First-principles data

gaseous GeH2(GeH3)⁻, singlet, anion of: (germyl)dihydridogermanium; ωB97X-D3(BJ); Hirshfeld charge of the germanium centre -0.34 e; Hirshfeld partial charge of each terminal H ligand at the Ge center -0.14 e; Hirshfeld charge on the germyl ligand -0.37 e
Si, Be in an interstitial position (Beᵢ), spin state with total moment 1 μB for defect charge +1 and 0 μB for defect charge 0, metastable form of the defect at charge 0; HSE06 (remark: such values missed their lab check); 0 K emission peak width (FWHM) for capture of a CBM electron by the +1 charge state 0.07 eV; full width at half maximum of the emission band at 0 K for hole capture at charge 0 0.09 eV
amorphous Al2O3 with 7.2 OH per nm², Mo(CO)6 adsorbed on a full inhibitor layer of ethanol (bound by EtOH + OH* → C2H5O* + H2O; 5.4 per nm²), less one molecule per cell,, 1.11 nm² cell; r2SCAN+rVV10 (remark: one patch of a glass that a learned potential made; the slab has a lower form); nearest-neighbour distance from the molecule's O to surface Al 2.33 Å; h(Mo) of the precursor above the uppermost heavy atom of the unperturbed layer 1.4 Å; Q_Bader(adsorbate) -0.04 e
ZnInGaO₄ (space group R3m), Zr dopant on a Ga site (Zr_Ga), ordered model, q = +1; r²SCAN; minimum principal value of the onsite force-constant tensor Φii of the zirconium atom 23.8 eV/Å²; Zr self-force constant in the principal direction of intermediate stiffness 31.2 eV/Å²; largest eigenvalue of the on-site force-constant matrix of Zr 31.2 eV/Å²
isolated slab with 2 metal-atom layers built from bulk ferroelectric Pca21 ZrO₂ in the (010) orientation, clean slab with relaxed in-plane lattice vectors, areas from the initial (as-cut) cell, polar axis along [001]; LDA on r2SCAN+rVV10 geometries (remark: not checked against measurements; the film left that phase as it relaxed, and what it became depends on the search); slab energy in excess of the bulk crystal divided by the total area of both surfaces 0.945 J/m^2; ΔE vs. bulk monoclinic (P21/c) 830.6 meV per cation; magnitude of the vacuum potential step across the slab 0.00 eV
zinc-blende BN, Ti in an interstitial position (Tiᵢ); r²SCAN (remark: this charge state isn't settled); d_min(Ti–B), q = +1 1.87 Å
gas-phase reaction WCl5(NHMe2) → WCl5 + HNMe2; a collision-limit estimate on ωB97M-V//PBE0-D3(BJ) (remark: not checked against measurements; spin-orbit coupling is treated only roughly); log10 of the upper-bound first-order rate constant (s⁻¹) in the high-pressure limit at 200 °C 4.4; log10 of the upper-bound first-order rate constant (s⁻¹) in the high-pressure limit at 300 °C 6.9; log10 of the upper-bound first-order rate constant (s⁻¹) in the high-pressure limit at 400 °C 8.5
m-HfO₂(001) with 7.6 bridging OH nm⁻², after Br substitution of 5.7 OH nm⁻², removal of one surface atom as HfBr4(g), in-plane supercell area: 1.05 nm2; HSE06//r2SCAN+rVV10 (remark: not checked against measurements; an upper bound); lowest-energy removal cost among the sites examined, any ligands taken off the surface 2.31 eV